DFT results

Compound & Symmetry & Case & Method & Remark & Result \\
\hline
ScAgPtO$_4$ (scandium silver platinum oxide) & Imma & $\mathrm{Va_{O}}$ (q = 0) defect (next to 1 Ag, 1 Pt and 2 Sc), pure-element reservoirs, 28-atom supercell & DFT-PBEsol & - & defect formation energy 2.53 eV \\
intermetallic Cu$_2$Sn & P4/nmm & $\mathrm{Bi_{Sn}}$ defect, 1 out of 8 & DFT-PBEsol & doubtful & substitution energy 0.53 eV \\
intermetallic In$_5$Bi(10$\bar{1}$0) surface & R32 & 6.6 Å thick film & HSE12s & doubtful: it includes the strain energy of another functional's geometry & surface energy 0.32 J/m2 \\
VPt$_3$S$_4$Se$_4$ & Pm & 2D sheet, thickness 1 layer & HSE06+D3 & - & calculated band gap 1.08 eV \\
intermetallic Pt$_5$Cu$_3$ & R$\bar{3}$m & $\mathrm{Va_{Pt}}$ (q = 0) defect (site 2 of 3), 32 atoms/cell & DFT (LDA) & - & density of states within about 0.4 eV of the Fermi level 0.711 states/eV per atom \\
intermetallic Sc$_5$SnBi$_4$(110) surface & I4/m & 19.8 Å thick film & DFT-r2SCAN & - & mean distance to the nearest neighbour 2.932 Å; distance between the film's outermost nuclei 19.09 Å; shortest distance between two atoms 2.828 Å \\
NaLa2NbO6 & R3 & Ba substituting for La (site 2 of 2), 1 in 6 & DFT-PBEsol & - & lattice constant a 5.826 Å; lattice constant c 14.51 Å; mean distance from the doped site to its 6 nearest neighbours 2.694 Å; change in volume per atom 1.356 % \\
Cu$_2$CdSiO$_4$ & Pmn2$_1$ & - & SevenNet-0 (machine-learned potential) & - & bulk modulus 97 GPa \\
FeNiB (iron nickel boride) & Pnma & - & DFT-r2SCAN & doubtful: it includes the strain energy of another functional's geometry & energy of formation -0.25 eV/atom \\
intermetallic Ta$_2$Nb(10$\bar{1}$0) surface & P$\bar{3}$m1 & 4.0 Å thick film & DFT-r2SCAN & - & work function 4.16 eV \\
ScIn$_4$AlN$_6$ (scandium indium aluminum nitride) & C2 & $\mathrm{Al_{In}}$ (q = 0) defect (site 4 of 4), 36 atoms/cell & DFT-r2SCAN & - & calculated widest gap near the Fermi level 1.440 eV; calculated gap between filled and empty levels 1.440 eV \\
Be$_3$HgZn$_2$Te$_6$ (beryllium mercury zinc telluride) & Cm & - & DFT-HSE06 & doubtful & mean electron mass 0.40 m_e \\
HfTiNbN$_3$ (hafnium titanium niobium nitride) & P3m1 & - & DFT-r2SCAN & - & lattice constant a 3.113 Å; lattice constant c 7.607 Å \\
MgZnO$_2$ (magnesium zinc oxide) & P4/nmm & (100) surface, 6.0 Å thick film & DFT-r2SCAN & - & surface energy 2.01 J/m2 \\
Cr2B & I4/mcm & S substituting for B, 1 in 8 & DFT-HSE06 & - & substitution energy 1.58 eV \\
intermetallic Pt$_2$NiGa & P4/mmm & $\mathrm{Zn_{Pt}}$ defect, 1 out of 16 & MACE-MPA-0 (machine-learned potential) & - & substitution energy 0.09 eV \\